Calculated properties

With transition-state theory on optB88-vdW//r²SCAN+rVV10 (no better than guessing on published processes), we obtain for the initial uptake of tetrakis(tert-butoxo)hafnium after the inhibitor 3-hexyne (100 Pa; a layer with a one-molecule gap in each cell wherever it stays) on clean Cu(111) vs. amorphous HfO$_2$ with 6.7 OH/nm² (precursor gas at 10 Pa) (remark: r2SCAN+rVV10 missed its lab check on sticking probabilities; first steps on ideal surfaces, not a film's selectivity; one patch of a glass that a learned potential made; the limits are for a further step that takes 1 s or no time; this approach missed its lab check on selectivity; uptake on Cu(111) is rough) a minimum log10 ratio of the uptake rate on Cu(111) to that on HfO$_2$ at 250 °C of -4.0, a minimum log10 ratio of the uptake rate on Cu(111) to that on HfO$_2$ at 350 °C of -6.5, an upper bound of log_10(r_Cu(111)/r_HfO$_2$), r = uptake rate, at 250 °C of -1.0 and an upper bound of log_10(r_Cu(111)/r_HfO$_2$), r = uptake rate, at 350 °C of -2.1.